ZnTe with 40% CdTe, doped with 10^17.25 cm⁻³ Li, grown at 620 °C with anion share 1 by HSE (33% exact exchange) with PBEsol spin-orbit shift → acceptor level 0.0467 eV
Ra5Cl2F8 (space group I4/mmm) by PET-MAD corrected by r²SCAN, by classical dynamics → activation energy of F's diffusion in the perfect crystal, in dynamics under a potential corrected by DFT 1.72 eV
YNiAl2 (space group Cmcm) by r2SCAN → net magnetic moment 0.00 μB per atom
L12 Pt3Sn (space group Pm-3m), (110) face by r2SCAN → work function 4.92 eV